* ordered Ga0.25Al0.75N(10-1) surface in Cm: r2SCAN+rVV10 χ (semilocal DFT) 2.07 eV, IE (semilocal DFT) 6.17 eV
* CuZrTaS5 in Cmc21: r2SCAN calculated density 4.57 g/cm^3, signed distance to the hull of all other phases (positive above) 41 meV per atom, cohesive energy E_c 5.24 eV atom⁻¹
* orthorhombic perovskite ScCrO3: r2SCAN+U calculated band gap E_g 2.90 eV
* Mg4NiO5 in Ama2: r2SCAN+U G 84 GPa, Young's modulus E 215 GPa
* SrHfO3(001) surface in Pnma, slab: large: the study of adsorption in HSE06 (starting from r2SCAN's structures) ΔE_ads(OH) at the HSE06 level 1.04 eV
* Sr3PdO4 in Pmmm: r2SCAN heat of formation -2.44 eV atom⁻¹
* defect chalcopyrite CdAl2S4 in I-4: r2SCAN calculated density 3.08 g/cm^3, signed distance to the hull of all other phases (positive above) -42 meV per atom, cohesive energy E_c 4.02 eV atom⁻¹; vs experimental value: density = 3.06 g/cm³ (thiogallate)
* Co3Al2Si in P-3m1: r2SCAN G 120 GPa, Young's modulus E 301 GPa
* La3RhC4(001) surface in C2/m: r2SCAN workfunction 2.26 eV
* KMgTeCl in P21/c: r2SCAN ε_∞ (r2SCAN) 3.80
* Cu3Al2(511) surface in Cmcm: r2SCAN workfunction 4.68 eV
* Gd8Cr7O24 in P-1: HSE06 calculated band gap E_g 2.03 eV
* Cu3PO4(110) surface in Pmn21: r2SCAN+U+rVV10 ionization energy 5.26 eV
* ZrCoGa2(110) surface in I4mm: r2SCAN E_surf 1.71 J m-2
* LiSc6RuI12(10-10) surface in R-3: r2SCAN+rVV10 E_surf 0.24 J m-2
* C15 CaAl2 in Fd-3m: r2SCAN mean formation energy of a set of vacancies 1.29 eV
* LaPd4Al in P4/mmm: r2SCAN K_0 128 GPa
* Na4IrPt6Ga6 in Im-3m: r2SCAN K_0 117 GPa
* Cu3Mn2TaO6 in C2/m: r2SCAN+U+rVV10 K_0 133 GPa
* 1T-VS2: r2SCAN+D4 K_0 41 GPa
* CdGaON in P-3m1: HSE06 calculated min. direct gap 1.03 eV
* Hf3GeO8 in I-42m: r2SCAN G 72 GPa, Young's modulus E 197 GPa
* Cd4B6O13 in I-43m: r2SCAN calculated band gap E_g 2.97 eV
* CuVO3 in Pnma: r2SCAN+U volume 12.7 A^3/atom